Calculated properties

Cu2CdGeS3Te [Cm], Cl substituting for S (site 1 of 2), 1 in 12 / PBEsol / substitution energy 0.30 eV
BaCu2Ni [R-3m, No. 166], Fe_Cu center, 1-in-16 replacement / PBEsol / substitution energy 0.69 eV